Calculated properties

Within r²SCAN+SOC, BaRh2In (R-3m) is found to have a D(E) averaged from about 0.2 eV below to about 0.2 eV above E$_{F}$ of 0.723 states/eV per atom and an average Fermi velocity of 3.744 10⁵ m/s.

Zn substituting for Pd (ZnPd) (12-fold site) in Pd$_{5}$InSb (P4/mmm) (1 out of 20) was studied in DFT-HSE06, where its D(E) averaged from about 0.4 eV below to about 0.4 eV above E$_{F}$ equals 0.257 states/eV per atom.

A neutral Al self-interstitial (Al$_{\mathrm{i}}$) in InAlPSb (P3m1) (pure-element reservoirs, 36-atom supercell) was studied in DFT (LDA) (remark: doubtful: it includes the strain energy of another functional's geometry), where its E$_{form}$ equals 1.3 eV.

Ni substituting for Au (site 1 of 2) in VAu3 (I4/mmm) (1 in 24) was studied in DFT-r2SCAN, where its energy of substitution equals 0.4 eV.

Within DFT-HSE06, the (11-20) surface of CsYCdBr6 (P312) (10.7 Å film) is found to have a surface energy γ of 0.1 J m-2.

Within DFT-HSE06, Pb substituting for Al in Ca2Pd4AlGe3 (P-4m2) (1 in 4) is found to have a D(E) averaged from about 0.4 eV below to about 0.4 eV above E$_{F}$ of 0.396 states/eV per atom.

CuAuIn$_{4}$ (I422) was studied in AM05, where its D(E) averaged from about 0.4 eV below to about 0.4 eV above E$_{F}$ equals 0.352 states/eV per atom.

Co substituting for Ru (CoRu) in Ru$_{2}$PtGa$_{3}$ (P4/mmm) (1 out of 8) was studied in BEEF-vdW, where its D(E) averaged from about 0.4 eV below to about 0.4 eV above E$_{F}$ equals 0.415 states/eV per atom.